Computed values

According to r2SCAN+D3(BJ), Bi3Se4 (R-3m) (uniaxial strain ε = -1% along [0001]) has a density of states within about 0.2 eV of the Fermi level of 0.382 states/eV per atom, an energy relative to the unstrained cell of 0.221 meV/atom and a uniaxial stress, positive in tension of -0.211 GPa.

At the DFT-r2SCAN level, Pb2Te3 (P1) (remark: doubtful) shows an electron effective mass of 0.37 electron masses.

At the DFT (LDA) level, Pd2Se3 (R-3m) (at p = 3 GPa) shows a density of states within about 0.2 eV of the Fermi level of 0.525 states/eV per atom.

According to PET-OMat-S (machine-learned potential), Rh4AuIn3 (P4/mmm) (remark: without LO-TO splitting) has a highest zone-center phonon of 201 cm⁻¹.